{"compound": "α-Al2O3", "space_group": "R-3c", "system": "Y on Al's site next to interstitial O, charge 0, atom: Y with 7 O at 2.08 to 2.36 Å, part of the defect", "method": "r²SCAN", "Bader charge of Y (ground state) [e]": 2.18}